{"compound": "CMg2Ni4", "space_group": "I41/amd", "method": "r2SCAN", "g(E_F) [per eV per atom]": 0.53}
{"compound": "CaLa3Ir8", "space_group": "R3m", "method": "r2SCAN", "energy width ΔE of the hyperbolic window [eV]": 0.00, "mean imaginary part of the interband dielectric function from 800 to 2500 nm": 62}